Task: estimate the HSE result for the (11-20) facet of Y<sub>2</sub>CuAs<sub>2</sub> (P6<sub>3</sub>/mmc) (t<sub>film</sub> = 8.1 Å) (remark: doubtful: it includes the strain energy of another functional's geometry).
Answer: surface formation energy 1.38 J m⁻²

Q: What does r²SCAN+D3(BJ) give for Hg substituting for Ag (site 1 of 3) in CsAg3F6 (P1) (1 in 9)?
A: The net spin magnetization integrated over the cell is 1 μB and the maximum local spin moment is 0.451 μB.

Task: estimate the HSE result for A15 Ta<sub>3</sub>Sn.
Answer: near-Fermi-level density of states (DOS, window half-width ≈ 0.4 eV) 0.779 states/eV per atom

Q: What does vdW-DF3-opt1 give for Pb substituting for Li in LiAg3Br4 (I-42m) (1 in 4) (remark: doubtful: it includes the strain energy of another functional's geometry)?
A: The substitution energy is 3.26 eV.